Calculated properties

Within LAK + Boltzmann transport with a constant relaxation time, MnP-type PdGe in Pnma (r2SCAN structure, axes b < a < c) (remark: the same calculation in r2SCAN missed its lab check on Hall coefficients for a constant mean free path; a component's sign depends on the scattering that is assumed) is found to have an ordinary Hall effect (OHE) coefficient in a weak a-axis magnetic field at 295 K (negative for electrons) of -0.123 ×10⁻¹⁰ m³/C, an ordinary Hall coefficient R0 at 295 K in a weak field parallel to b (negative for electron-like carriers) of -2.86 ×10⁻¹⁰ m³/C, a low-field ordinary Hall coeff. (295 K, B ∥ c, n-type negative) of 0.489 ×10⁻¹⁰ m³/C and an orientationally averaged weak-field ordinary Hall coefficient at 295 K of -0.831 ×10⁻¹⁰ m³/C. B33 AlZr (r²SCAN geometry, a < c < b setting) was studied in LAK + Boltzmann transport with a constant mean free path (remark: the same calculation in r2SCAN missed its lab check; so anisotropic that a polycrystal's value can lie far from the mean), where its ordinary Hall effect (OHE) coefficient in a weak a-axis magnetic field at 295 K (negative for electrons) equals 12.0 ×10⁻¹⁰ m³/C, its ordinary Hall coefficient R0 at 295 K in a weak field parallel to b (negative for electron-like carriers) equals 1.25 ×10⁻¹⁰ m³/C, its low-field ordinary Hall coeff. (295 K, B ∥ c, n-type negative) equals 1.32 ×10⁻¹⁰ m³/C and its orientationally averaged weak-field ordinary Hall coefficient at 295 K equals 4.84 ×10⁻¹⁰ m³/C. PV2 in No. 62 (r2SCAN-relaxed structure, b < a < c) was studied in LAK + Boltzmann transport with a constant relaxation time (remark: the same calculation in r2SCAN missed its lab check on Hall coefficients for a constant mean free path), where its ordinary Hall effect (OHE) coefficient in a weak a-axis magnetic field at 295 K (negative for electrons) equals -1.80 ×10⁻¹⁰ m³/C, its ordinary Hall coefficient R0 at 295 K in a weak field parallel to b (negative for electron-like carriers) equals -3.21 ×10⁻¹⁰ m³/C, its low-field ordinary Hall coeff. (295 K, B ∥ c, n-type negative) equals -2.07 ×10⁻¹⁰ m³/C and its orientationally averaged weak-field ordinary Hall coefficient at 295 K equals -2.36 ×10⁻¹⁰ m³/C. CaCo2Si2 in I4/mmm (r2SCAN structure) was studied in r2SCAN + Boltzmann transport with a constant relaxation time (remark: this method missed its lab check on Hall coefficients for a constant mean free path), where its ordinary Hall effect (OHE) coefficient in a weak a-axis magnetic field at 295 K (negative for electrons) equals 2.96 ×10⁻¹⁰ m³/C, its low-field ordinary Hall coeff. (295 K, B ∥ c, n-type negative) equals -0.458 ×10⁻¹⁰ m³/C and its orientationally averaged weak-field ordinary Hall coefficient at 295 K equals 1.82 ×10⁻¹⁰ m³/C. Within r2SCAN + Boltzmann transport with a constant mean free path, B2 MgRh (relaxed using the r2SCAN functional) (remark: this method missed its lab check) is found to have an ordinary low-field Hall coefficient RH at 295 K (negative for electrons) of 0.940 ×10⁻¹⁰ m³/C. Within PBEsol + Boltzmann transport with a constant relaxation time, Al3Os2 in No. 139 (relaxed using the r2SCAN functional) (remark: the same calculation in r2SCAN missed its lab check on Hall coefficients for a constant mean free path; so anisotropic that a polycrystal's value can lie far from the mean) is found to have an ordinary Hall effect (OHE) coefficient in a weak a-axis magnetic field at 295 K (negative for electrons) of 2.68 ×10⁻¹⁰ m³/C, a low-field ordinary Hall coeff. (295 K, B ∥ c, n-type negative) of 4.57 ×10⁻¹⁰ m³/C and an orientationally averaged weak-field ordinary Hall coefficient at 295 K of 3.31 ×10⁻¹⁰ m³/C. Within r2SCAN + spin-orbit coupling + Boltzmann transport with a constant relaxation time, BaMg2Pb2 in No. 129 (relaxed using the r2SCAN functional) (remark: the same calculation in r2SCAN missed its lab check on Hall coefficients for a constant mean free path; the mean Hall coefficient's sign depends on the scattering that is assumed; so anisotropic that a polycrystal's value can lie far from the mean) is found to have an ordinary Hall effect (OHE) coefficient in a weak a-axis magnetic field at 295 K (negative for electrons) of -24.3 ×10⁻¹⁰ m³/C, a low-field ordinary Hall coeff. (295 K, B ∥ c, n-type negative) of 0.299 ×10⁻¹⁰ m³/C and an orientationally averaged weak-field ordinary Hall coefficient at 295 K of -16.1 ×10⁻¹⁰ m³/C. GaPt3 in No. 140 (relaxed using the r2SCAN functional) was studied in HSE06 + Boltzmann transport with a constant mean free path (remark: the same calculation in r2SCAN missed its lab check; the lattice has imaginary phonons at 295 K in one or more functionals; the mean Hall coefficient's sign depends on the scattering that is assumed), where its ordinary Hall effect (OHE) coefficient in a weak a-axis magnetic field at 295 K (negative for electrons) equals -0.906 ×10⁻¹⁰ m³/C, its low-field ordinary Hall coeff. (295 K, B ∥ c, n-type negative) equals -0.182 ×10⁻¹⁰ m³/C and its orientationally averaged weak-field ordinary Hall coefficient at 295 K equals -0.665 ×10⁻¹⁰ m³/C. Within LAK + Boltzmann transport with a constant relaxation time, Ag2La in No. 74 (r2SCAN-relaxed structure, a < b < c) (remark: the same calculation in r2SCAN missed its lab check on Hall coefficients for a constant mean free path; a component's sign depends on the scattering that is assumed) is found to have an ordinary Hall effect (OHE) coefficient in a weak a-axis magnetic field at 295 K (negative for electrons) of -3.00 ×10⁻¹⁰ m³/C, an ordinary Hall coefficient R0 at 295 K in a weak field parallel to b (negative for electron-like carriers) of 0.293 ×10⁻¹⁰ m³/C, a low-field ordinary Hall coeff. (295 K, B ∥ c, n-type negative) of 0.272 ×10⁻¹⁰ m³/C and an orientationally averaged weak-field ordinary Hall coefficient at 295 K of -0.810 ×10⁻¹⁰ m³/C. Within HSE06 + Boltzmann transport with a constant relaxation time, CuGeSc in No. 189 (relaxed using the r2SCAN functional) (remark: the same calculation in r2SCAN missed its lab check on Hall coefficients for a constant mean free path; the mean Hall coefficient's sign depends on the scattering that is assumed; so anisotropic that a polycrystal's value can lie far from the mean) is found to have an ordinary Hall effect (OHE) coefficient in a weak a-axis magnetic field at 295 K (negative for electrons) of -15.8 ×10⁻¹⁰ m³/C, a low-field ordinary Hall coeff. (295 K, B ∥ c, n-type negative) of 64.2 ×10⁻¹⁰ m³/C and an orientationally averaged weak-field ordinary Hall coefficient at 295 K of 10.9 ×10⁻¹⁰ m³/C. Within r2SCAN + spin-orbit coupling + Boltzmann transport with a constant mean free path, beta-LiPb in Pm-3m (r2SCAN structure) (remark: the same calculation in r2SCAN missed its lab check; the lattice has imaginary phonons at 295 K in one or more functionals) is found to have an ordinary low-field Hall coefficient RH at 295 K (negative for electrons) of -0.626 ×10⁻¹⁰ m³/C. Within r2SCAN + spin-orbit coupling + Boltzmann transport with a constant mean free path, LaOs2 in P63/mmc (r2SCAN structure) (remark: the same calculation in r2SCAN missed its lab check; a component's sign depends on the scattering that is assumed) is found to have an ordinary Hall effect (OHE) coefficient in a weak a-axis magnetic field at 295 K (negative for electrons) of -1.83 ×10⁻¹⁰ m³/C, a low-field ordinary Hall coeff. (295 K, B ∥ c, n-type negative) of -3.85 ×10⁻¹⁰ m³/C and an orientationally averaged weak-field ordinary Hall coefficient at 295 K of -2.51 ×10⁻¹⁰ m³/C. PbS6Ta3 in No. 193 (relaxed using the r2SCAN functional) was studied in LAK + Boltzmann transport with a constant relaxation time (remark: the same calculation in r2SCAN missed its lab check on Hall coefficients for a constant mean free path; so anisotropic that a polycrystal's value can lie far from the mean), where its ordinary Hall effect (OHE) coefficient in a weak a-axis magnetic field at 295 K (negative for electrons) equals 6.86 ×10⁻¹⁰ m³/C, its low-field ordinary Hall coeff. (295 K, B ∥ c, n-type negative) equals 15.1 ×10⁻¹⁰ m³/C and its orientationally averaged weak-field ordinary Hall coefficient at 295 K equals 9.62 ×10⁻¹⁰ m³/C. filled skutterudite BaGe12Pt4 (relaxed using the r2SCAN functional) was studied in r2SCAN + spin-orbit coupling + Boltzmann transport with a constant mean free path (remark: the same calculation in r2SCAN missed its lab check), where its ordinary low-field Hall coefficient RH at 295 K (negative for electrons) equals 4.21 ×10⁻¹⁰ m³/C. O10P3Pb2 in No. 8 (r²SCAN meta-GGA geometry, axes labelled b, a, c from longest to shortest) was studied in LAK + Boltzmann transport with a constant relaxation time (remark: the same calculation in r2SCAN missed its lab check on Hall coefficients for a constant mean free path; a component's sign depends on the scattering that is assumed; so anisotropic that a polycrystal's value can lie far from the mean), where its orientationally averaged weak-field ordinary Hall coefficient at 295 K equals 3.82 ×10⁻¹⁰ m³/C. Within PBEsol + Boltzmann transport with a constant relaxation time, Rh6Sn4B in P63/mmc (r2SCAN structure) (remark: the same calculation in r2SCAN missed its lab check on Hall coefficients for a constant mean free path; a component's sign depends on the scattering that is assumed; so anisotropic that a polycrystal's value can lie far from the mean) is found to have an ordinary Hall effect (OHE) coefficient in a weak a-axis magnetic field at 295 K (negative for electrons) of 10.4 ×10⁻¹⁰ m³/C, a low-field ordinary Hall coeff. (295 K, B ∥ c, n-type negative) of -5.48 ×10⁻¹⁰ m³/C and an orientationally averaged weak-field ordinary Hall coefficient at 295 K of 5.14 ×10⁻¹⁰ m³/C. NiAs-type PdTe (relaxed using the r2SCAN functional) was studied in r2SCAN + spin-orbit coupling + Boltzmann transport with a constant relaxation time (remark: the same calculation in r2SCAN missed its lab check on Hall coefficients for a constant mean free path; the mean Hall coefficient's sign depends on the scattering that is assumed), where its ordinary Hall effect (OHE) coefficient in a weak a-axis magnetic field at 295 K (negative for electrons) equals 2.10 ×10⁻¹⁰ m³/C, its low-field ordinary Hall coeff. (295 K, B ∥ c, n-type negative) equals -1.64 ×10⁻¹⁰ m³/C and its orientationally averaged weak-field ordinary Hall coefficient at 295 K equals 0.850 ×10⁻¹⁰ m³/C. Within HSE06 + Boltzmann transport with a constant relaxation time, Au2LaSi2 in No. 139 (relaxed using the r2SCAN functional) (remark: the same calculation in r2SCAN missed its lab check on Hall coefficients for a constant mean free path) is found to have an ordinary Hall effect (OHE) coefficient in a weak a-axis magnetic field at 295 K (negative for electrons) of 2.91 ×10⁻¹⁰ m³/C, a low-field ordinary Hall coeff. (295 K, B ∥ c, n-type negative) of 0.795 ×10⁻¹⁰ m³/C and an orientationally averaged weak-field ordinary Hall coefficient at 295 K of 2.21 ×10⁻¹⁰ m³/C. Within HSE06 + Boltzmann transport with a constant mean free path, hcp Zn in No. 194 (relaxed using the r2SCAN functional) (remark: the same calculation in r2SCAN missed its lab check; a component's sign depends on the scattering that is assumed) is found to have an ordinary Hall effect (OHE) coefficient in a weak a-axis magnetic field at 295 K (negative for electrons) of 0.580 ×10⁻¹⁰ m³/C, a low-field ordinary Hall coeff. (295 K, B ∥ c, n-type negative) of 3.55 ×10⁻¹⁰ m³/C and an orientationally averaged weak-field ordinary Hall coefficient at 295 K of 1.57 ×10⁻¹⁰ m³/C. AuH3Ti3 in No. 223 (relaxed using the r2SCAN functional) was studied in HSE06 + Boltzmann transport with a constant mean free path (remark: the same calculation in r2SCAN missed its lab check), where its ordinary low-field Hall coefficient RH at 295 K (negative for electrons) equals 12.2 ×10⁻¹⁰ m³/C. P4Re3 in No. 12 (r2SCAN-optimized geometry with lattice parameters b < c < a) was studied in r2SCAN + spin-orbit coupling + Boltzmann transport with a constant relaxation time (remark: the same calculation in r2SCAN missed its lab check on Hall coefficients for a constant mean free path; the mean Hall coefficient's sign depends on the scattering that is assumed; so anisotropic that a polycrystal's value can lie far from the mean), where its orientationally averaged weak-field ordinary Hall coefficient at 295 K equals 1.11 ×10⁻¹⁰ m³/C. NiSi2P3 in Imm2 (r2SCAN structure, axes a < c < b) was studied in HSE06 + Boltzmann transport with a constant mean free path (remark: the same calculation in r2SCAN missed its lab check; so anisotropic that a polycrystal's value can lie far from the mean), where its ordinary Hall effect (OHE) coefficient in a weak a-axis magnetic field at 295 K (negative for electrons) equals 101 ×10⁻¹⁰ m³/C, its ordinary Hall coefficient R0 at 295 K in a weak field parallel to b (negative for electron-like carriers) equals 7.11 ×10⁻¹⁰ m³/C, its low-field ordinary Hall coeff. (295 K, B ∥ c, n-type negative) equals 8.23 ×10⁻¹⁰ m³/C and its orientationally averaged weak-field ordinary Hall coefficient at 295 K equals 38.8 ×10⁻¹⁰ m³/C. Within LAK + Boltzmann transport with a constant relaxation time, CaCdPb in P-62m (r2SCAN structure) (remark: the same calculation in r2SCAN missed its lab check on Hall coefficients for a constant mean free path; a component's sign depends on the scattering that is assumed) is found to have an ordinary Hall effect (OHE) coefficient in a weak a-axis magnetic field at 295 K (negative for electrons) of 0.125 ×10⁻¹⁰ m³/C, a low-field ordinary Hall coeff. (295 K, B ∥ c, n-type negative) of -1.27 ×10⁻¹⁰ m³/C and an orientationally averaged weak-field ordinary Hall coefficient at 295 K of -0.341 ×10⁻¹⁰ m³/C. CrB-type YSi in Cmcm (r2SCAN structure, axes c < a < b) was studied in LAK + Boltzmann transport with a constant mean free path (remark: the same calculation in r2SCAN missed its lab check; so anisotropic that a polycrystal's value can lie far from the mean), where its ordinary Hall effect (OHE) coefficient in a weak a-axis magnetic field at 295 K (negative for electrons) equals 0.270 ×10⁻¹⁰ m³/C, its ordinary Hall coefficient R0 at 295 K in a weak field parallel to b (negative for electron-like carriers) equals 2.77 ×10⁻¹⁰ m³/C, its low-field ordinary Hall coeff. (295 K, B ∥ c, n-type negative) equals 0.800 ×10⁻¹⁰ m³/C and its orientationally averaged weak-field ordinary Hall coefficient at 295 K equals 1.28 ×10⁻¹⁰ m³/C.